DFT (PBE) gives NaLiMnS2 (space group P3m1) a density of 2.61 g/cm³, an energy above competing phases of 1 meV/atom and a cohesive energy of 3.56 eV/atom.